Q: What does DFT-PBEsol give for a (100)-oriented film of SrCuZnGe<sub>2</sub> (roughly 9 angstroms thick, using the ordered phase's crystallographic axes)?
A: The DOS within ~0.2 eV of E<sub>F</sub> is 0.479 states/eV per atom.

Q: What does DFT-PBEsol give for Y<sub>2</sub>Ni<sub>6</sub>B in Fm-3m (remark: doubtful: the average over energy may be far from the value at the Fermi level itself, and can even change the other way)?
A: The DOS within ~0.2 eV of E<sub>F</sub> is 0.688 states/eV per atom.

Q: What does r2SCAN+SOC give for the (110) surface of LaRhP in I41md (7.2 Å film)?
A: The DOS within ~0.2 eV of E<sub>F</sub> is 0.451 states/eV per atom.

Q: What does hybrid DFT (HSE06) give for the (110) face of HfZrMoIr in F-43m (t<sub>film</sub> = 9.2 Å)?
A: The DOS within ~0.2 eV of E<sub>F</sub> is 0.756 states/eV per atom.

Q: What does r2SCAN+D3(BJ)-ATM give for the (100) face of La<sub>2</sub>ScTe<sub>2</sub>S<sub>2</sub> in I4/mmm (t<sub>film</sub> = 4.8 Å)?
A: The DOS within ~0.2 eV of E<sub>F</sub> is 0.783 states/eV per atom.

Q: What does DFT-PBEsol give for the (110) face of Mn<sub>3</sub>Au<sub>4</sub> in I4/mmm (t<sub>film</sub> = 11.7 Å) (remark: not the ground state)?
A: The DOS within ~0.2 eV of E<sub>F</sub> is 0.625 states/eV per atom, the spin polarization P close to the Fermi level is -42.55 % and the largest single-site spin moment (m<sub>max</sub>) is 4.059 μ_B.

Q: What does rev-vdW-DF2 give for the (001) face of La<sub>3</sub>Pt<sub>3</sub>P<sub>2</sub> in Cmcm (t<sub>film</sub> = 7.7 Å)?
A: The DOS within ~0.2 eV of E<sub>F</sub> is 0.638 states/eV per atom.

Q: What does DFT (r2SCAN) give for the (100) face of AgZnGa in I4mm (t<sub>film</sub> = 12.1 Å) (remark: doubtful)?
A: The DOS within ~0.2 eV of E<sub>F</sub> is 0.247 states/eV per atom.